compound	space group	theory	remark	result
Pb2ZrTiO6	Pmm2	SevenNet-0 (machine-learned potential)	without LO-TO splitting	highest zone-center phonon 714 cm⁻¹
AgFe3F10	Cc	r²SCAN	-	largest spin moment on one atom 4.210 μB
In5Sn	R32	PBE+SOC	-	volume 27.7 Å³ per atom
CoGePd	P4/nmm	SevenNet-0 (machine-learned potential)	-	bulk modulus 163 GPa